Simulation summary

| Formula | Case | Theory | Remark | Energy of the transition state less that on the clean surface, both relative to the gas [eV] |
|---|---|---|---|---|
| (CH3)2NNH2(a) → CH3N(CH2)NH2(a) + H(a) on Ru(0001) precovered with 0.6 p-cymene/nm² | 1.59 nm² cell, cymene: p-cymene | rev-vdW-DF2 | this method missed its lab check on clean surfaces' barriers; the clean surface's cell may differ in width | 0.35 |
| reaction MoO2Cl2* + Al* → MoO2Cl* + AlCl* on Mo(110) precovered with 14.3 Al per nm² | 1.12 nm² cell | optB88-vdW//rev-vdW-DF2 | the same calculation in rev-vdW-DF2 missed its lab check on clean surfaces' barriers; the barrier may be too low, as DFT didn't follow the whole path; the clean surface was searched harder than the layer | 1.48 |
| reaction Rh(C2H4)2(acac)* → Rh(CH3C(O)CHC(CH2)O)(C2H4)2* + H* on Rh(111) precovered with 10.2 Si per nm² | 1.57 nm² cell, acac: acetylacetonate | optB88-vdW//rev-vdW-DF2 | the same calculation in rev-vdW-DF2 missed its lab check on clean surfaces' barriers; the surface itself rearranges; the clean surface's value is doubtful; it binds differently on the clean surface | -0.71 |
| splitting of Ni(CH2CHCH2)* into Ni* and CH2CHCH2* on Si-terminated NiSi2(111) precovered by 7.8 Si per square nanometre | 1.15 nm² cell | r2SCAN+rVV10//rev-vdW-DF2 | the same calculation in rev-vdW-DF2 missed its lab check on clean surfaces' barriers; the saddle has no imaginary mode on a rigid slab; DFT didn't follow the whole path; the clean surface's value is doubtful; it binds differently on the clean surface | 0.48 |
| the reaction H2* → 2 H* on Ir(111) precovered with 2.5 (Cp) per nm² | 1.61 nm² cell | optB88-vdW//rev-vdW-DF2 | the same calculation in rev-vdW-DF2 missed its lab check on clean surfaces' barriers; the saddle is mainly another motion than the bond's breaking; the clean surface's cell may differ in width; the clean surface's value is doubtful | 0.10 |
| the reaction SiH3Cl* → SiH2Cl* + H* on Si-terminated TaSi2(10-12) precovered with 7.9 CH3O per nm² | 1.53 nm² cell | RPBE//rev-vdW-DF2 | the layer has a lower arrangement that the search missed; the saddle has no imaginary mode on a rigid slab; the surface itself rearranges; the search may have missed a lower arrangement of the layer; may include a further rebuilding of the surface; the saddle is mainly another motion than the bond's breaking | 1.24 |
| the reaction CoCp2* → Co(Cp)* + (Cp)* on Co/Si-terminated CoSi(100) precovered with 14.1 Si per nm² | 1.56 nm² cell | optB88-vdW//rev-vdW-DF2 | the same calculation in rev-vdW-DF2 missed its lab check on clean surfaces' barriers; the clean surface's value is doubtful; DFT didn't follow the whole path; it binds differently on the clean surface | 0.18 |